{"compound": "amorphous HfO2 bearing 6.7 fluorine atoms per square nanometer", "system": "Mo(CO)6 adsorbed, 1.19 nm² supercell", "method": "transition-state theory on r2SCAN+rVV10", "remark": "not checked against measurements; includes a rearrangement of the surface; one patch of a glass that a learned potential made; the slab has a lower form", "activation energy for molecular desorption from the Arrhenius equation at 250 °C [eV]": 0.86, "log10 of the attempt frequency for molecular desorption in s⁻¹ at 250 °C": 17.6, "log10 k_des (k_des in s⁻¹) for desorption of the intact molecule at 150 °C": 7.3, "log10 k_des (k_des in s⁻¹) for desorption of the intact molecule at 250 °C": 9.3, "log10 k_des (k_des in s⁻¹) for desorption of the intact molecule at 350 °C": 10.6, "log10 k_des (k_des in s⁻¹) for desorption of the intact molecule at 450 °C": 11.5}
{"compound": "bare W(110)", "system": "reaction [C6H6N]* + HfCp2Cl2 → Cl* + [C6H6N]Hf(C5H5)2Cl* (HfCp2Cl2 = dichlorobis(cyclopentadienyl)hafnium) at a full inhibitor layer of aniline (bound by aniline → C6H6N* + ½ H2; 2.7 per nm²), less one molecule per cell,, 1.48 nm² cell", "method": "rev-vdW-DF2//r2SCAN+rVV10", "remark": "not checked against measurements; from a constrained structure, not a true saddle", "TS energy relative to separated reactants [eV]": 0.40, "barrier height measured from the adsorbed state [eV]": 1.63}
{"compound": "α-cristobalite SiO2(101) with 4.9 single silanols per nm²", "system": "reaction O-H* + Ru(PhEt)(Et-chd) → O-Ru(PhEt)(Et-chd·H)* (Ru(PhEt)(Et-chd) = (1-ethyl-1,4-cyclohexadiene)(ethylbenzene)ruthenium), 1.63 nm² cell, gas at 10 Pa", "method": "transition-state theory on ωB97M-V//r2SCAN+rVV10", "remark": "r2SCAN+rVV10 missed its lab check on sticking probabilities; a lower path may exist", "activation energy for reaction out of the adsorbed state from the Arrhenius equation at 250 °C [eV]": 1.00, "log10(k/s⁻¹) from the adsorbed state at 250 °C": 2.9, "log10(k_rev/s⁻¹) at 250 °C": 8.6, "log10 of the site-normalized forward reaction rate in s⁻¹ at 250 °C, treating the reaction as irreversible": -2.5}
{"compound": "clean TiN(100) surface", "system": "reaction Mo(CO)6 → Mo(CO)5* + CO* at a full inhibitor layer of pyrrole (bound by pyrrole → C4H4N* + ½ H2; 3.9 per nm²), supercell area 1.78 nm², p_gas = 10 Pa", "method": "transition-state theory on r2SCAN+rVV10", "remark": "not checked against measurements; from a constrained structure, not a true saddle; the inhibitors move aside, over an unknown barrier; the product can fall back, so it assumes a further step that takes 1 s; with estimated vibrations", "log₁₀ of the net reaction rate per surface site (s⁻¹) at 150 °C, side reactions ignored": -21.5, "log₁₀ of the net reaction rate per surface site (s⁻¹) at 250 °C, side reactions ignored": -18.3, "log₁₀ of the net reaction rate per surface site (s⁻¹) at 350 °C, side reactions ignored": -17.8}
{"compound": "a-Si3N4 surface bearing 4.3 NH2 groups and 4.3 NH groups per nm²", "system": "reaction [C6H5O]* + Hf(NMe2)4 → NMe2* + [C6H5O]Hf(NMe2)3 (Hf(NMe2)4 = tetrakis(dimethylamido)hafnium) at a full inhibitor layer of phenol (bound by phenol → C6H5O* + H*; 1.7 per nm²), supercell area 1.16 nm², p_gas = 10 Pa", "method": "transition-state theory on optB88-vdW//r2SCAN+rVV10", "remark": "not checked against measurements; from a constrained structure, not a true saddle; its edge-sharing tetrahedra may be unusually reactive; one patch of a glass that a learned potential made; the slab has a lower form; with estimated vibrations", "log₁₀ of the net reaction rate per surface site (s⁻¹) at 150 °C, side reactions ignored": -13.5, "log₁₀ of the net reaction rate per surface site (s⁻¹) at 250 °C, side reactions ignored": -11.3, "log₁₀ of the net reaction rate per surface site (s⁻¹) at 350 °C, side reactions ignored": -10.3}
{"compound": "bare Cu(111)", "system": "(1-ethyl-1,4-cyclohexadiene)(ethylbenzene)ruthenium adsorbed on a full inhibitor layer of acetic acid (bound by AcOH → C2H3O2* + ½ H2; 6.7 per nm²), 1.48 nm² cell", "method": "rev-vdW-DF2//r2SCAN+rVV10", "remark": "not checked against measurements", "adsorption energy for molecular (undissociated) adsorption, negative if favorable [eV]": -0.50}
{"compound": "Ru(0001), with a quarter layer of O in hcp hollows (2×2)", "system": "reaction MoO2Cl2 → MoO2Cl* + Cl* at a full inhibitor layer of (dimethylamino)trimethylsilane (bound by SiMe3(NMe2) → SiC3H9* + C2H6N*; 1.1 per nm²), less one molecule per cell,, 1.76 nm² cell", "method": "rev-vdW-DF2//r2SCAN+rVV10", "remark": "not checked against measurements", "final-state energy with products adsorbed, relative to reactants at infinite separation [eV]": -2.93}